{"formula": "indium at the Σ13 (431)[-111] symmetric tilt boundary of face-centered cubic Cu", "case": "1 solute atom per 0.98 nm²", "xc": "DFT-PBEsol", "remark": "only its sign in r2SCAN was checked against measurements", "Rice-Wang change in the work of separation per solute atom (negative if embrittling) (solute at its most stable site on either fracture surface) [eV]": -0.41}
{"formula": "F in an interstitial site at the commensurate RuAl(110)/TiN(111) interface with Ti termination on the TiN side", "case": "one impurity atom per 1.64 nm², near-coincidence match of 13:21 surface cells, in-plane rotation 11.3°, misfit accommodated by straining TiN 1.7% and -1.2%", "xc": "DFT-PBEsol", "remark": "the same calculation in r2SCAN missed its lab check; an idealized interface, with no sites tried inside the TiN; the conductor would break within itself first", "Rice-Wang change in the work of separation per solute atom (negative if embrittling) (solute on the RuAl fracture surface) [eV]": -1.33}
{"formula": "interstitial F at the Σ7 (321)[-111] symmetric tilt grain boundary in CsCl-type NiAl", "case": "one solute atom per 0.92 nm²", "xc": "DFT-r2SCAN", "remark": "not checked against measurements", "Rice-Wang change in the work of separation per solute atom (negative if embrittling) (solute left where the cleavage finds it) [eV]": -0.41, "change in the work of separation per area (solute left where the cleavage finds it) [J/m²]": -0.07, "free-surface segregation energy from an interstitial site in bulk NiAl (negative if bound) (solute left where the cleavage finds it) [eV]": -2.37}
{"formula": "Bi at the Σ5 (001) twist GB in bcc Mo", "case": "1 solute atom per 0.99 nm²", "xc": "RPBE", "remark": "only its sign in r2SCAN was checked against measurements", "Rice-Wang change in the work of separation per solute atom (negative if embrittling) (solute at its most stable site on either fracture surface) [eV]": -3.40}
{"formula": "interstitial F at the metastable form of the coincidence interface of Si-terminated NiSi2(111) with N-terminated TiN(111)", "case": "one impurity atom per 0.88 nm², near-coincidence match of 7:12 surface cells, in-plane rotation 10.9°, misfit accommodated by straining TiN -2.8% and -2.8%", "xc": "RPBE", "remark": "the same calculation in r2SCAN missed its lab check; an idealized interface, with no sites tried inside the TiN; the clean interface may be only metastable; the fracture surfaces are metastable; the conductor would break within itself first", "Rice-Wang change in the work of separation per solute atom (negative if embrittling) (solute on the TiN fracture surface) [eV]": -1.78}
{"formula": "Mn→Al substitution (Mn in place of Al) at the Σ3 (112)[1-10] symmetric tilt GB in CsCl-structure IrAl", "case": "1 solute atom per 0.88 nm²", "xc": "DFT-r2SCAN", "remark": "not checked against measurements", "Rice-Wang change in the work of separation per solute atom (negative if embrittling) (solute at its most stable site on either fracture surface) [eV]": 0.42, "change in the work of separation per area (solute at its most stable site on either fracture surface) [J/m²]": 0.08, "free-surface segregation energy from a substitutional site in bulk IrAl (negative if bound) (solute at its most stable site on either fracture surface) [eV]": 0.36}
{"formula": "Ta at the Σ5 (001) twist GB in fcc Ir", "case": "1 solute atom per 0.74 nm²", "xc": "RPBE", "remark": "only its sign in r2SCAN was checked against measurements", "Rice-Wang change in the work of separation per solute atom (negative if embrittling) (solute at its most stable site on either fracture surface) [eV]": -0.13}
{"formula": "Co on the Si site at the (101) twin boundary in MnP-type NiSi", "case": "1 solute atom per 1.01 nm²", "xc": "RPBE", "remark": "not checked against measurements; the fracture surfaces are metastable", "Rice-Wang change in the work of separation per solute atom (negative if embrittling) (solute at its most stable site on either fracture surface) [eV]": -0.78}
{"formula": "Ga at the coincidence interface of Cu(111) with N-terminated WC-type TaN(0001)", "case": "one solute atom per 0.66 nm², matched at 4:3 surface cells, rotated by 30°, TaN strained by -0.6% and -0.6%", "xc": "DFT-PBEsol", "remark": "the same calculation in r2SCAN missed its lab check; an idealized interface, with no sites tried inside the TaN; the fracture surfaces are metastable", "Rice-Wang change in the work of separation per solute atom (negative if embrittling) (solute on the Cu fracture surface) [eV]": -0.42}
{"formula": "Mo at the coincidence interface of Cu(111) with N-terminated TiN(111)", "case": "one solute atom per 0.66 nm², matched at 4:3 surface cells, rotated by 30°, TiN strained by -2.4% and -2.4%", "xc": "DFT-r2SCAN", "remark": "this method missed its lab check; an idealized interface, with no sites tried inside the TiN; the two sides sheared, so it depends on the coverage", "Rice-Wang change in the work of separation per solute atom (negative if embrittling) (solute on the Cu fracture surface) [eV]": 1.65, "change in the work of separation per area (solute on the Cu fracture surface) [J/m²]": 0.40}